Ta$_2$NbWC$_2$ (P3m1), neutral W self-interstitial (W$_{\mathrm{i}}$), 24-atom cell, from the pure elements by r2SCAN meta-GGA (remark: doubtful) → formation energy 8.67 eV
SrRu$_2$IrGa$_4$ (R-3m), neutral Sr-site vacancy (V$_{\mathrm{Sr}}$), 32-atom cell, from the pure elements by HSE06 hybrid DFT (remark: doubtful: it includes the strain energy of another functional's geometry) → formation energy 3.46 eV
CaPt3B (Pm), neutral B-on-Pt antisite (12-fold site), 30-atom cell, from the pure elements by r2SCAN meta-GGA → formation energy 2.46 eV
Pd$_{12}$Ag$_3$Ge (P4/mmm), neutral Pd-site vacancy (V$_{\mathrm{Pd}}$) (site 1 of 5), 32-atom cell, from the pure elements by MACE-MPA-0 (machine-learned potential) → formation energy 1.17 eV
Ge3Si2 (I-4m2), neutral Ge vacancy (site 3 of 4), 30-atom cell, Ge-rich by HSE06 hybrid DFT (remark: doubtful: it includes the strain energy of another functional's geometry) → formation energy 3.59 eV
Ac$_4$CoCl$_5$ (C2/m), neutral Cl-site vacancy (V$_{\mathrm{Cl}}$) (6-fold site), 30-atom cell, from the pure elements by r2SCAN+rVV10 (remark: doubtful: it includes the strain energy of another functional's geometry) → formation energy 4.47 eV
W3MoRu12 (Pmm2), neutral B interstitial, 32-atom cell, from the pure elements by r2SCAN meta-GGA → formation energy -0.09 eV
Ta$_2$Mo$_3$CrC$_6$ (P3m1), neutral Ta-site vacancy (V$_{\mathrm{Ta}}$) (site 1 of 2), 48-atom cell, from the pure elements by r2SCAN meta-GGA → formation energy 4.32 eV